DFT results

| formula | symmetry | method | result |
|---|---|---|---|
| AlCo₆Rh | P6̄m2 | vdW-DF2 | density of states within about 0.2 eV of the Fermi level 1.312 states/eV per atom; spin polarisation near the Fermi level -56.41 %; largest spin moment on one atom 1.486 μB |
| TiNi3 | Fm-3m | r2SCAN | density of states within about 0.2 eV of the Fermi level 0.817 states/eV per atom; mean Fermi velocity 2.630 10⁵ m/s |
| Cu₃ZrS₄ | P4̄3m | LDA | density of states within about 0.2 eV of the Fermi level 0.942 states/eV per atom |
| PtIr₆ | C2/m | r2SCAN | density of states within about 0.2 eV of the Fermi level 0.915 states/eV per atom; shear modulus (Hill average) 211.7 GPa; Young's modulus (Hill average) 531.2 GPa; Poisson's ratio (Hill average) 0.255; longitudinal speed of sound in a polycrystal 5.372 km/s; transverse speed of sound in a polycrystal 3.082 km/s |